{"formula": "added sodium atom in amorphous SiO₂ of normal density made by bond switching", "case": "charge state +1, averaged over the lowest-energy site in each cell", "xc": "DFT-r2SCAN", "remark": "this method missed its lab check; the glass is a bond-switching model", "d_min(Na–X), X = any neighbouring atom [Å]": 2.40}
{"formula": "hexagonal Ga1 N1", "sg": "P6₃mc", "case": "Na substituting for Ga at a c-type threading screw dislocation (TSD), b = [0001], u = [0001], lowest-energy core of those found, linear defect density 1/(10.4 Å)", "xc": "DFT-r2SCAN", "shortest bond length of Na at the dislocation core in the +1 charge state [Å]": 2.12, "Loewdin partial charge of the sodium atom at the dislocation core, for overall defect charge +1 [e]": 0.84, "m_Hirshfeld(Na) at the dislocation core, q = +1 [μB]": 0.01, "distance from the dislocation core center to the most stable site, q = +1 [Å]": 1.8, "excess Voronoi cell volume in the defect-free core at its preferred segregation site (charge state +1) [%]": 7.6}